Relaxed structures from a DFT study of Fe on Si's site at the Si core of the basal 90° Shockley partial in SiC (P63mc)

They can include metastable forms and reference structures, such as a clean host or a free molecule. Learned potentials proposed many of the starting structures, and made any amorphous part.

The defect in the dipole's cell (C448FeSi447, charge +2, net moment 4 μB), relaxed in r2SCAN:
896
Lattice="19.5527 -20.1928 -1.5565 17.7566 20.1928 1.5522 0 0 12.3107" pbc="T T T"
Si 8.975 -2.384 -0.185
C 8.89 -5.5 -0.063
C 17.567 -17.966 -0.012
Si 19.366 -17.341 -0.007
C 19.448 -15.45 -0.01
Si 15.938 -14.789 -0.008
Si 21.241 -14.825 -0.01
C 15.968 -12.903 -0.01
C 21.28 -12.923 -0.013
Si 14.208 -12.265 -0.011
Si 19.511 -12.288 -0.011
Si 24.852 -12.316 -0.019
C 14.205 -10.396 -0.013
C 19.52 -10.396 -0.011
C 24.864 -10.403 -0.014
Si 12.43 -9.782 -0.015
Si 17.743 -9.764 -0.011
Si 23.084 -9.761 -0.012
Si 28.433 -9.771 -0.016
C 12.413 -7.912 -0.02
C 17.722 -7.872 -0.01
C 23.078 -7.847 -0.009
C 28.441 -7.839 -0.01
Si 8.883 -7.346 -0.036
Si 14.172 -7.278 -0.012
Si 19.491 -7.243 -0.009
Si 24.86 -7.208 -0.009
Si 30.234 -7.22 -0.015
C 14.133 -5.403 -0.008
C 19.441 -5.351 -0.006
C 24.837 -5.288 -0.005
C 30.258 -5.297 -0.016
Si 10.645 -4.883 -0.019
Si 5.407 -4.809 -0.021
Si 15.877 -4.747 -0.005
Si 21.205 -4.711 -0.007
Si 32.08 -4.702 -0.008
Si 26.627 -4.631 0.015
C 10.654 -3.053 -0.008
C 5.488 -2.924 -0.018
C 15.779 -2.856 0.003
C 21.098 -2.813 -0.008
C 32.154 -2.789 -0.01
C 26.594 -2.675 0.049
Si 13.992 -2.253 0.005
Si 3.787 -2.237 0.012
Si 19.273 -2.201 -0.002
Si 24.694 -2.144 0.01
Si 30.368 -2.149 -0.013
C 13.792 -0.366 0.029
C 19.076 -0.315 0.002
C 35.994 -0.304 -0.002
C 30.623 -0.242 -0.012
C 4.049 -0.345 0.073
Si 5.931 0.243 0.124
Si 11.995 0.229 0.073
Fe 27.288 0.524 0.283
Si 9.408 0.205 1.203
C 8.071 -3.025 1.363
C 8.969 2.095 1.414
C 20.223 -17.981 1.534
Si 22.037 -17.363 1.538
C 22.115 -15.467 1.53
C 16.801 -15.432 1.528
Si 23.918 -14.854 1.522
Si 18.583 -14.807 1.528
C 13.325 -12.876 1.527
C 18.621 -12.912 1.528
C 23.951 -12.942 1.522
Si 16.857 -12.277 1.527
Si 22.177 -12.298 1.526
C 11.549 -10.403 1.525
C 16.859 -10.396 1.527
C 22.19 -10.397 1.527
C 27.539 -10.414 1.522
Si 9.773 -9.797 1.521
Si 15.085 -9.771 1.527
Si 20.408 -9.764 1.528
Si 25.76 -9.763 1.525
C 9.765 -7.936 1.51
C 15.065 -7.89 1.526
C 20.393 -7.863 1.53
C 25.761 -7.837 1.529
Si 11.53 -7.318 1.525
Si 16.826 -7.255 1.529
Si 22.168 -7.231 1.53
Si 27.547 -7.2 1.531
C 6.255 -5.452 1.516
C 11.511 -5.46 1.53
C 16.777 -5.37 1.533
C 22.124 -5.332 1.532
C 27.552 -5.271 1.54
Si 8.029 -4.872 1.457
Si 13.244 -4.784 1.53
Si 18.53 -4.727 1.533
Si 23.897 -4.686 1.532
Si 29.376 -4.666 1.534
C 2.883 -2.87 1.542
C 13.171 -2.894 1.543
C 18.422 -2.833 1.537
C 23.797 -2.782 1.529
C 29.434 -2.755 1.536
Si 6.371 -2.356 1.527
Si 11.398 -2.309 1.527
Si 16.615 -2.217 1.543
Si 21.954 -2.183 1.531
Si 33.111 -2.184 1.535
C 21.74 -0.294 1.525
C 33.349 -0.286 1.52
Si 19.914 0.33 1.537
Si 35.16 0.337 1.534
Si 29.858 0.431 1.55
Si 25.11 0.531 1.505
C 19.741 2.22 1.541
Si 5.18 2.795 1.545
Si 10.755 2.756 1.516
Si 16.159 2.821 1.547
Si 21.478 2.871 1.541
C 5.246 4.695 1.536
C 10.689 4.658 1.532
C 16.072 4.711 1.543
C 21.404 4.75 1.543
C 31.916 4.785 1.544
Si 7.055 5.303 1.509
Si 12.471 5.313 1.54
Si 17.84 5.356 1.543
Si 23.15 5.409 1.547
Si 28.426 5.473 1.547
C 7.076 7.226 1.527
C 12.445 7.224 1.541
C 17.8 7.251 1.543
C 23.122 7.284 1.543
C 28.426 7.33 1.54
Si 10.655 7.848 1.538
Si 16.013 7.869 1.543
Si 21.342 7.892 1.542
Si 26.651 7.927 1.543
C 10.658 9.768 1.542
C 16.007 9.764 1.544
C 21.33 9.767 1.541
C 26.644 9.783 1.535
Si 14.229 10.398 1.544
Si 19.558 10.398 1.543
Si 24.867 10.391 1.538
C 14.25 12.308 1.547
C 19.571 12.288 1.544
C 24.866 12.256 1.534
Si 16.04 12.927 1.547
Si 21.347 12.902 1.542
C 16.091 14.824 1.55
C 21.387 14.783 1.543
Si 27.629 -2.109 1.609
C 11.159 -0.42 1.594
C 1.336 -0.317 1.553
C 16.405 -0.331 1.56
Si 3.148 0.302 1.569
Si 14.577 0.285 1.585
C 3.347 2.193 1.552
C 14.39 2.178 1.551
C 30.066 2.307 1.557
C 24.949 2.359 1.561
Si 31.85 2.906 1.551
Si 26.689 2.992 1.593
C 26.667 4.85 1.57
Si 17.89 15.449 1.55
C 17.996 17.347 1.557
Si 16.249 17.991 1.556
C 6.743 -0.521 1.76
C 28.022 -0.269 1.85
C 8.276 -0.525 2.472
Si 8.808 -2.355 2.906
Si 8.883 -7.333 3.044
C 8.879 -5.475 3.02
Si 10.619 -4.827 3.05
C 24.415 -0.251 3.026
C 30.766 -0.24 3.018
Si 7.942 2.717 2.972
C 7.953 4.639 3.027
C 17.566 -17.965 3.067
Si 19.363 -17.34 3.07
C 19.447 -15.449 3.068
Si 15.95 -14.776 3.068
Si 21.239 -14.824 3.067
C 15.975 -12.895 3.067
C 21.279 -12.922 3.065
Si 14.21 -12.269 3.067
Si 19.51 -12.288 3.067
Si 24.853 -12.318 3.058
C 14.207 -10.4 3.066
C 19.519 -10.396 3.067
C 24.865 -10.404 3.064
Si 12.433 -9.787 3.063
Si 17.742 -9.765 3.067
Si 23.083 -9.763 3.066
Si 28.433 -9.77 3.063
C 12.419 -7.921 3.059
C 17.721 -7.873 3.068
C 23.075 -7.85 3.069
C 28.441 -7.836 3.071
Si 14.175 -7.279 3.063
Si 19.49 -7.243 3.069
Si 24.856 -7.212 3.069
Si 30.233 -7.215 3.074
C 14.136 -5.403 3.065
C 19.44 -5.351 3.072
C 24.829 -5.297 3.07
C 30.257 -5.29 3.082
Si 5.408 -4.815 3.065
Si 15.877 -4.745 3.072
Si 21.203 -4.712 3.071
Si 32.082 -4.702 3.075
Si 26.615 -4.642 3.073
C 5.493 -2.938 3.074
C 10.576 -2.933 3.057
C 15.777 -2.852 3.08
C 21.095 -2.814 3.071
C 32.165 -2.799 3.081
C 26.558 -2.71 3.076
Si 3.782 -2.247 3.082
Si 13.984 -2.246 3.087
Si 19.272 -2.201 3.075
Si 24.683 -2.144 3.054
Si 30.393 -2.116 3.072
C 13.708 -0.365 3.141
C 3.966 -0.349 3.113
C 19.072 -0.315 3.073
C 35.993 -0.303 3.08
Si 5.763 0.24 3.148
Si 0.5 0.321 3.096
Si 17.26 0.312 3.086
Si 22.55 0.366 3.059
Si 32.536 0.367 3.057
C 6.065 2.13 3.069
C 11.667 2.12 3.087
C 17.081 2.204 3.082
C 22.365 2.248 3.082
C 32.698 2.257 3.076
Si 13.457 2.781 3.091
Si 18.831 2.845 3.079
Si 24.077 2.934 3.107
Si 34.481 2.874 3.078
Si 29.276 3.018 3.101
C 13.38 4.68 3.081
C 18.747 4.73 3.08
C 24.036 4.799 3.093
C 29.299 4.862 3.082
Si 9.759 5.275 3.066
Si 15.159 5.334 3.083
Si 20.501 5.378 3.08
Si 31.071 5.449 3.083
Si 25.782 5.46 3.097
C 9.758 7.204 3.075
C 15.124 7.237 3.082
C 20.466 7.264 3.08
C 25.77 7.32 3.085
Si 7.977 7.856 3.069
Si 13.334 7.856 3.082
Si 18.683 7.88 3.081
Si 23.993 7.914 3.081
Si 29.311 7.931 3.08
C 13.333 9.765 3.083
C 18.673 9.766 3.081
C 23.983 9.776 3.077
Si 11.554 10.411 3.082
Si 16.898 10.398 3.082
Si 22.21 10.396 3.08
C 11.568 12.338 3.086
C 16.918 12.298 3.084
C 22.216 12.274 3.08
Si 13.366 12.945 3.085
Si 18.699 12.919 3.084
Si 23.99 12.874 3.073
C 13.408 14.85 3.088
C 18.75 14.809 3.087
Si 20.537 15.429 3.085
Si 15.22 15.463 3.089
C 15.319 17.365 3.092
Si 18.907 17.979 3.096
Si 11.825 0.22 3.189
C 27.534 2.387 3.154
Si 27.857 0.581 3.508
Si 8.339 0.214 4.295
C 8.057 -3.004 4.497
Si 29.964 0.548 4.503
C 8.796 2.081 4.504
C 20.219 -17.979 4.61
Si 22.032 -17.36 4.613
C 22.113 -15.466 4.605
C 16.8 -15.434 4.607
Si 23.917 -14.853 4.598
Si 18.583 -14.808 4.608
C 13.321 -12.885 4.605
C 18.62 -12.913 4.607
C 23.95 -12.942 4.597
Si 16.857 -12.277 4.607
Si 22.177 -12.299 4.603
C 11.55 -10.404 4.602
C 16.859 -10.396 4.607
C 22.189 -10.397 4.605
C 27.538 -10.415 4.598
Si 9.773 -9.798 4.596
Si 15.085 -9.77 4.605
Si 20.409 -9.763 4.606
Si 25.759 -9.763 4.603
C 9.767 -7.938 4.583
C 15.064 -7.888 4.605
C 20.393 -7.861 4.608
C 25.76 -7.837 4.607
Si 11.529 -7.316 4.589
Si 16.825 -7.254 4.607
Si 22.169 -7.229 4.608
Si 27.543 -7.195 4.61
C 6.256 -5.458 4.597
C 11.509 -5.454 4.582
C 16.776 -5.369 4.61
C 22.127 -5.327 4.611
C 27.533 -5.256 4.62
Si 8.02 -4.864 4.556
Si 13.25 -4.794 4.604
Si 18.53 -4.726 4.612
Si 23.902 -4.68 4.61
Si 29.335 -4.619 4.608
C 2.885 -2.863 4.623
C 13.186 -2.915 4.615
C 18.422 -2.832 4.615
C 23.813 -2.77 4.607
C 29.327 -2.632 4.607
Si 11.417 -2.362 4.627
Si 6.375 -2.297 4.61
Si 16.618 -2.216 4.619
Si 21.954 -2.179 4.609
Si 33.122 -2.18 4.609
C 1.347 -0.317 4.647
C 16.42 -0.33 4.625
C 21.716 -0.294 4.593
C 33.343 -0.283 4.604
Si 14.604 0.288 4.642
Si 19.901 0.33 4.609
Si 35.15 0.338 4.617
Si 25.101 0.395 4.617
C 3.361 2.188 4.637
C 14.405 2.18 4.624
C 19.728 2.22 4.618
C 24.958 2.29 4.635
C 30.143 2.396 4.622
Si 10.686 2.682 4.6
Si 5.2 2.78 4.629
Si 16.167 2.824 4.622
Si 21.462 2.871 4.618
Si 31.894 2.946 4.619
C 10.656 4.617 4.611
C 5.252 4.685 4.616
C 16.077 4.713 4.62
C 21.397 4.753 4.619
C 31.939 4.813 4.619
C 26.659 4.851 4.641
Si 7.062 5.29 4.588
Si 12.454 5.293 4.617
Si 17.843 5.357 4.62
Si 23.138 5.425 4.62
Si 28.423 5.465 4.627
C 7.078 7.218 4.604
C 12.437 7.213 4.618
C 17.802 7.251 4.62
C 23.116 7.295 4.619
C 28.425 7.326 4.621
Si 10.653 7.848 4.615
Si 16.015 7.869 4.62
Si 21.338 7.896 4.619
Si 26.65 7.93 4.62
C 10.657 9.768 4.618
C 16.008 9.765 4.621
C 21.327 9.77 4.619
C 26.644 9.784 4.613
Si 14.23 10.4 4.621
Si 19.556 10.399 4.621
Si 24.867 10.394 4.615
C 14.25 12.309 4.623
C 19.57 12.288 4.622
C 24.867 12.261 4.611
Si 16.04 12.928 4.624
Si 21.345 12.902 4.62
C 16.092 14.824 4.626
C 21.386 14.782 4.622
Si 17.89 15.45 4.627
C 17.997 17.349 4.634
Si 16.25 17.992 4.633
Si 27.376 -2.082 4.659
C 6.592 -0.402 4.69
Si 3.174 0.298 4.67
Si 26.66 3.001 4.657
C 11.03 -0.533 4.837
C 26.853 -0.245 4.798
C 9.486 -0.553 5.513
Si 8.975 -2.384 5.971
C 17.563 -17.966 6.148
C 19.447 -15.45 6.147
Si 15.938 -14.79 6.143
Si 21.24 -14.825 6.146
C 15.967 -12.904 6.144
C 21.28 -12.923 6.143
Si 14.205 -12.27 6.143
Si 19.511 -12.288 6.145
Si 24.851 -12.316 6.136
C 14.204 -10.4 6.143
C 19.52 -10.397 6.145
C 24.864 -10.403 6.141
Si 12.43 -9.782 6.14
Si 17.743 -9.765 6.145
Si 23.083 -9.762 6.144
Si 28.433 -9.773 6.138
C 12.413 -7.911 6.136
C 17.722 -7.872 6.146
C 23.075 -7.849 6.147
C 28.442 -7.841 6.143
Si 8.883 -7.346 6.119
Si 14.173 -7.278 6.143
Si 19.49 -7.242 6.147
Si 24.856 -7.211 6.147
Si 30.234 -7.219 6.136
C 8.89 -5.5 6.092
C 14.133 -5.402 6.147
C 19.44 -5.35 6.15
C 30.259 -5.296 6.132
Si 10.645 -4.883 6.137
Si 5.407 -4.809 6.135
Si 21.203 -4.71 6.15
Si 32.08 -4.7 6.142
C 10.655 -3.053 6.147
C 5.487 -2.924 6.138
C 32.158 -2.791 6.139
Si 30.379 -2.121 6.124
C 24.257 -0.259 6.133
C 30.666 -0.225 6.086
Si 22.497 0.357 6.148
Si 32.499 0.373 6.123
C 11.694 2.121 6.143
Si 7.953 2.721 6.091
Si 24.053 2.951 6.147
C 7.957 4.642 6.126
Si 9.76 5.278 6.145
Si 7.977 7.856 6.146
Si 19.364 -17.342 6.15
C 24.828 -5.294 6.153
Si 15.878 -4.746 6.15
Si 26.616 -4.643 6.177
C 15.781 -2.855 6.159
C 21.095 -2.81 6.151
C 26.561 -2.704 6.227
Si 13.993 -2.252 6.16
Si 3.787 -2.237 6.168
Si 19.271 -2.198 6.155
Si 24.648 -2.129 6.174
C 13.794 -0.365 6.185
C 4.048 -0.345 6.229
C 19.072 -0.312 6.16
C 35.982 -0.303 6.16
Si 11.996 0.229 6.228
Si 0.486 0.323 6.173
Si 17.251 0.312 6.17
C 6.096 2.139 6.185
C 17.076 2.203 6.165
C 22.347 2.249 6.154
C 32.696 2.256 6.155
C 27.507 2.371 6.2
Si 13.47 2.793 6.154
Si 18.829 2.843 6.161
Si 34.481 2.872 6.158
Si 29.268 2.966 6.16
C 13.386 4.686 6.157
C 18.746 4.729 6.16
C 24.026 4.813 6.152
C 29.29 4.828 6.164
Si 15.163 5.337 6.158
Si 20.501 5.377 6.16
Si 31.064 5.436 6.156
Si 25.773 5.47 6.164
C 9.759 7.207 6.152
C 15.126 7.239 6.158
C 20.466 7.264 6.159
C 25.767 7.326 6.16
Si 13.335 7.855 6.156
Si 18.683 7.88 6.16
Si 23.99 7.916 6.158
Si 29.311 7.932 6.157
C 13.334 9.763 6.158
C 18.672 9.766 6.16
C 23.982 9.778 6.155
Si 11.556 10.407 6.158
Si 16.898 10.398 6.16
Si 22.209 10.397 6.157
C 11.573 12.328 6.161
C 16.917 12.298 6.163
C 22.216 12.274 6.158
Si 13.368 12.942 6.163
Si 18.699 12.92 6.162
Si 23.99 12.871 6.152
C 13.413 14.846 6.166
C 18.75 14.811 6.165
Si 20.537 15.432 6.164
Si 15.222 15.462 6.166
C 15.325 17.364 6.17
Si 18.908 17.98 6.177
Si 5.93 0.243 6.28
Si 27.178 0.56 6.449
Si 9.408 0.205 7.358
C 8.071 -3.025 7.518
Si 8.029 -4.873 7.612
Si 29.932 0.406 7.647
Si 25.073 0.561 7.594
C 8.969 2.095 7.569
C 20.221 -17.981 7.691
Si 22.036 -17.363 7.694
C 22.114 -15.468 7.686
C 16.795 -15.434 7.684
Si 23.918 -14.854 7.678
Si 18.581 -14.808 7.684
C 13.321 -12.886 7.682
C 18.618 -12.914 7.683
C 23.951 -12.943 7.677
Si 16.854 -12.28 7.682
Si 22.177 -12.299 7.682
C 11.55 -10.404 7.68
C 16.858 -10.399 7.683
C 22.19 -10.398 7.683
C 27.539 -10.415 7.677
Si 9.773 -9.798 7.677
Si 15.085 -9.772 7.682
Si 20.408 -9.764 7.684
Si 25.76 -9.765 7.68
C 9.766 -7.937 7.665
C 15.065 -7.891 7.681
C 20.392 -7.863 7.686
C 25.762 -7.839 7.684
Si 11.531 -7.319 7.681
Si 16.826 -7.255 7.685
Si 22.167 -7.231 7.686
Si 27.549 -7.207 7.686
C 6.256 -5.452 7.671
C 11.511 -5.46 7.685
C 16.777 -5.369 7.689
C 22.122 -5.332 7.689
C 27.558 -5.283 7.693
Si 13.244 -4.783 7.685
Si 18.53 -4.726 7.69
Si 23.894 -4.685 7.691
Si 29.384 -4.679 7.684
C 2.882 -2.869 7.698
C 13.172 -2.894 7.698
C 18.422 -2.831 7.695
C 23.786 -2.783 7.698
C 29.452 -2.772 7.684
Si 6.372 -2.356 7.682
Si 11.398 -2.309 7.682
Si 16.616 -2.216 7.7
Si 21.945 -2.178 7.696
Si 33.104 -2.185 7.685
Si 27.658 -2.14 7.714
C 11.16 -0.42 7.749
C 1.333 -0.317 7.71
C 16.408 -0.33 7.719
C 21.713 -0.291 7.702
C 28.196 -0.267 7.731
C 33.308 -0.283 7.683
Si 3.147 0.302 7.725
Si 14.579 0.285 7.742
Si 19.905 0.331 7.704
Si 35.143 0.339 7.695
C 3.346 2.193 7.708
C 14.39 2.178 7.707
C 19.733 2.221 7.701
C 30.081 2.285 7.695
C 24.905 2.405 7.696
Si 5.18 2.795 7.701
Si 10.755 2.756 7.671
Si 16.16 2.821 7.704
Si 21.469 2.872 7.698
Si 31.858 2.903 7.688
Si 26.638 3.045 7.7
C 5.245 4.695 7.692
C 10.69 4.658 7.687
C 16.073 4.711 7.699
C 21.4 4.752 7.7
C 31.915 4.78 7.696
C 26.658 4.876 7.708
Si 7.055 5.303 7.664
Si 12.471 5.313 7.695
Si 17.841 5.356 7.699
Si 23.143 5.417 7.701
Si 28.424 5.472 7.695
C 7.076 7.226 7.682
C 12.445 7.224 7.696
C 17.801 7.25 7.699
C 23.119 7.291 7.699
C 28.426 7.329 7.697
Si 10.655 7.847 7.693
Si 16.014 7.869 7.698
Si 21.34 7.894 7.698
Si 26.65 7.931 7.697
C 10.658 9.767 7.696
C 16.007 9.764 7.699
C 21.328 9.769 7.697
C 26.645 9.785 7.69
Si 14.229 10.398 7.699
Si 19.557 10.399 7.698
Si 24.866 10.392 7.693
C 14.25 12.308 7.702
C 19.57 12.289 7.7
C 24.866 12.256 7.69
Si 16.039 12.928 7.702
Si 21.346 12.903 7.697
C 16.091 14.825 7.705
C 21.387 14.784 7.699
Si 17.889 15.45 7.706
C 17.994 17.348 7.713
Si 16.246 17.992 7.71
C 6.743 -0.521 7.915
C 8.277 -0.525 8.627
Si 8.808 -2.355 9.061
Si 7.942 2.717 9.127
C 17.558 -17.965 9.224
Si 19.362 -17.341 9.227
C 19.444 -15.45 9.224
Si 15.943 -14.785 9.223
Si 21.238 -14.824 9.223
C 15.969 -12.902 9.222
C 21.278 -12.923 9.221
Si 14.207 -12.27 9.222
Si 19.509 -12.288 9.222
Si 24.854 -12.318 9.214
C 14.206 -10.402 9.22
C 19.519 -10.397 9.223
C 24.866 -10.404 9.219
Si 12.432 -9.787 9.218
Si 17.742 -9.766 9.222
Si 23.084 -9.762 9.221
Si 28.433 -9.772 9.218
C 12.419 -7.922 9.214
C 17.721 -7.874 9.224
C 23.077 -7.849 9.224
C 28.442 -7.841 9.226
Si 8.883 -7.333 9.2
Si 14.175 -7.279 9.218
Si 19.49 -7.243 9.225
Si 24.858 -7.212 9.223
Si 30.235 -7.223 9.228
C 8.879 -5.475 9.175
C 14.136 -5.404 9.22
C 19.44 -5.352 9.228
C 24.834 -5.296 9.224
C 30.262 -5.302 9.236
Si 5.408 -4.815 9.22
Si 10.619 -4.827 9.205
Si 15.877 -4.745 9.227
Si 21.203 -4.711 9.229
Si 32.083 -4.707 9.229
Si 26.624 -4.647 9.218
C 5.493 -2.938 9.229
C 10.576 -2.934 9.212
C 15.776 -2.852 9.236
C 21.094 -2.814 9.235
C 32.163 -2.796 9.235
C 26.588 -2.709 9.206
Si 3.782 -2.247 9.237
Si 13.983 -2.246 9.242
Si 19.272 -2.201 9.236
Si 30.386 -2.155 9.236
Si 24.697 -2.134 9.203
C 19.073 -0.315 9.242
C 35.984 -0.303 9.237
C 24.438 -0.236 9.19
C 30.671 -0.247 9.23
Si 17.26 0.312 9.249
Si 22.568 0.367 9.22
Si 32.533 0.379 9.233
Si 27.533 0.579 9.191
C 6.065 2.13 9.224
C 11.667 2.12 9.243
C 17.082 2.204 9.241
C 22.366 2.25 9.239
C 32.683 2.257 9.237
C 27.498 2.387 9.234
Si 13.458 2.781 9.247
Si 18.832 2.845 9.239
Si 34.479 2.875 9.236
Si 24.068 2.953 9.247
Si 29.267 2.983 9.212
C 7.953 4.639 9.182
C 13.381 4.68 9.237
C 18.748 4.73 9.238
C 29.29 4.831 9.233
Si 9.759 5.275 9.221
Si 15.16 5.334 9.239
Si 20.502 5.378 9.239
Si 31.063 5.436 9.232
Si 25.778 5.47 9.249
C 9.758 7.204 9.23
C 15.124 7.237 9.237
C 20.466 7.264 9.238
C 25.769 7.326 9.239
Si 7.977 7.855 9.224
Si 13.334 7.856 9.237
Si 18.684 7.88 9.237
Si 23.991 7.915 9.238
Si 29.311 7.931 9.234
C 13.333 9.764 9.238
C 18.673 9.766 9.237
C 23.982 9.777 9.234
Si 11.554 10.41 9.236
Si 16.898 10.399 9.238
Si 22.209 10.397 9.235
C 11.568 12.337 9.238
C 16.917 12.298 9.24
C 22.216 12.274 9.235
Si 13.366 12.944 9.239
Si 18.699 12.919 9.24
Si 23.99 12.874 9.228
C 13.407 14.85 9.241
C 18.75 14.81 9.243
Si 20.537 15.429 9.241
Si 15.219 15.464 9.243
C 15.314 17.368 9.247
C 13.708 -0.365 9.297
C 3.967 -0.349 9.267
Si 5.764 0.24 9.303
Si 11.825 0.22 9.344
Si 0.497 0.321 9.252
C 24.033 4.813 9.251
Si 18.905 17.979 9.252
Si 8.34 0.214 10.45
C 9.767 -7.939 10.738
Si 11.529 -7.316 10.744
C 11.509 -5.454 10.738
Si 8.021 -4.864 10.711
C 8.057 -3.004 10.652
C 27.106 -0.232 10.708
Si 25.207 0.435 10.745
C 8.796 2.081 10.659
Si 7.063 5.29 10.744
C 20.221 -17.979 10.764
Si 22.034 -17.36 10.767
C 22.114 -15.466 10.76
C 16.794 -15.435 10.762
Si 23.917 -14.852 10.753
Si 18.581 -14.808 10.763
C 13.324 -12.881 10.762
C 18.618 -12.914 10.761
C 23.951 -12.941 10.753
Si 16.855 -12.28 10.762
Si 22.177 -12.298 10.758
C 11.55 -10.405 10.757
C 16.858 -10.398 10.761
C 22.19 -10.397 10.76
C 27.538 -10.416 10.754
Si 9.774 -9.799 10.752
Si 15.085 -9.77 10.759
Si 20.409 -9.763 10.761
Si 25.76 -9.764 10.758
C 15.063 -7.888 10.759
C 20.395 -7.861 10.763
C 25.761 -7.837 10.762
Si 16.825 -7.255 10.762
Si 22.171 -7.228 10.763
Si 27.544 -7.197 10.764
C 6.256 -5.459 10.753
C 16.775 -5.37 10.766
C 22.132 -5.326 10.765
C 27.538 -5.258 10.771
Si 13.25 -4.795 10.76
Si 18.529 -4.727 10.767
Si 23.909 -4.678 10.763
Si 29.343 -4.641 10.764
C 2.885 -2.864 10.778
C 13.185 -2.916 10.77
C 18.419 -2.834 10.772
C 23.831 -2.765 10.762
C 29.35 -2.67 10.764
Si 11.417 -2.362 10.783
Si 6.375 -2.297 10.765
Si 16.616 -2.217 10.775
Si 21.967 -2.182 10.766
Si 33.116 -2.185 10.77
Si 27.449 -2.098 10.772
C 6.592 -0.402 10.845
C 1.35 -0.317 10.799
C 16.418 -0.331 10.783
C 21.752 -0.294 10.762
C 33.327 -0.283 10.772
Si 3.176 0.297 10.824
Si 14.602 0.287 10.798
Si 19.917 0.331 10.774
Si 35.151 0.338 10.777
Si 30.089 0.538 10.761
C 3.361 2.187 10.792
C 14.405 2.18 10.78
C 19.738 2.22 10.778
C 24.977 2.303 10.771
C 30.077 2.35 10.776
Si 10.686 2.683 10.755
Si 5.2 2.78 10.784
Si 16.167 2.825 10.779
Si 21.474 2.87 10.776
Si 31.878 2.934 10.776
Si 26.678 3.002 10.81
C 10.656 4.617 10.766
C 5.253 4.685 10.772
C 16.077 4.713 10.776
C 21.402 4.751 10.778
C 31.919 4.797 10.775
C 26.666 4.852 10.778
Si 12.454 5.292 10.772
Si 17.843 5.358 10.776
Si 23.144 5.423 10.783
Si 28.427 5.463 10.78
C 7.079 7.218 10.76
C 12.437 7.213 10.773
C 17.802 7.252 10.776
C 23.119 7.293 10.779
C 28.428 7.323 10.773
Si 10.653 7.848 10.77
Si 16.015 7.869 10.776
Si 21.34 7.895 10.777
Si 26.652 7.926 10.776
C 10.658 9.768 10.773
C 16.008 9.765 10.776
C 21.328 9.769 10.775
C 26.644 9.781 10.769
Si 14.23 10.4 10.776
Si 19.556 10.399 10.776
Si 24.868 10.392 10.771
C 14.25 12.31 10.778
C 19.57 12.288 10.778
C 24.867 12.26 10.766
Si 16.04 12.928 10.779
Si 21.345 12.901 10.775
C 16.091 14.826 10.782
C 21.386 14.781 10.777
Si 17.889 15.451 10.783
C 17.994 17.35 10.79
Si 16.245 17.992 10.788
C 11.029 -0.533 10.993
C 9.485 -0.553 11.669
Si 7.953 2.721 12.247
C 24.415 -0.252 12.287
Si 0.493 0.322 12.325
Si 17.252 0.311 12.324
Si 22.559 0.365 12.299
Si 32.519 0.376 12.312
C 6.096 2.139 12.34
C 11.693 2.121 12.298
C 17.079 2.203 12.32
C 22.378 2.248 12.312
C 32.676 2.256 12.314
Si 13.469 2.793 12.31
Si 18.832 2.843 12.316
Si 24.091 2.936 12.309
Si 34.476 2.873 12.317
Si 29.248 2.987 12.343
C 7.957 4.643 12.282
C 13.385 4.686 12.312
C 18.747 4.729 12.315
C 24.043 4.797 12.315
C 29.3 4.843 12.318
Si 9.76 5.278 12.3
Si 15.162 5.337 12.313
Si 20.502 5.377 12.316
Si 31.065 5.442 12.319
Si 25.791 5.451 12.328
C 9.759 7.207 12.308
C 15.126 7.239 12.314
C 20.466 7.263 12.315
C 25.773 7.313 12.317
Si 7.977 7.855 12.302
Si 13.335 7.855 12.311
Si 18.683 7.88 12.315
Si 23.996 7.911 12.315
Si 29.312 7.93 12.313
C 13.334 9.762 12.313
C 18.673 9.766 12.315
C 23.985 9.774 12.311
Si 11.556 10.406 12.314
Si 16.898 10.398 12.316
Si 22.211 10.395 12.313
C 11.573 12.327 12.318
C 16.917 12.298 12.318
C 22.217 12.273 12.313
Si 13.368 12.942 12.319
Si 18.699 12.919 12.317
Si 23.991 12.871 12.307
C 13.412 14.848 12.322
C 18.75 14.81 12.32
Si 20.537 15.432 12.319
Si 15.222 15.462 12.323
C 15.321 17.366 12.327
Si 18.908 17.979 12.332
C 27.515 2.444 12.351
